DFT results

- tetragonal manganese cobalt selenide MnCoSe2 in P-4m2, freestanding sheet, 3-layer stack: r2SCAN+rVV10 net spin moment 1.5 μB per atom
- orthorhombic intermetallic Nb2Co3Cu in Ama2: vdW-DF2 net spin moment 0.2 μB per atom
- iron cobalt silicide Fe4CoSi, thin (101)-oriented layer, roughly 11 angstroms thick, using the ordered phase's crystallographic axes, outermost iron atoms replaced by osmium: hybrid DFT (HSE06) net spin moment 1.8 μB per atom
- hexagonal intermetallic Co4PdNi in P-6m2, (11-20) facet, d_slab = 3.8 Å: DFT-PBEsol net spin moment 1.4 μB per atom
- RhMoO5 in Pmma: DFT (r2SCAN) net spin moment 0.1 μB per atom
- tetragonal intermetallic V5MnFe4 in P4/mmm: DFT-PBEsol net spin moment 0.3 μB per atom
- Ba2TiMnSe6 in P-3m1, (10-10) surface, 12.0 Å film: DFT-PBEsol (remark: not the ground state) net spin moment 0.3 μB per atom
- VSn2O6 in C2/m: DFT (r2SCAN) net spin moment 0.1 μB per atom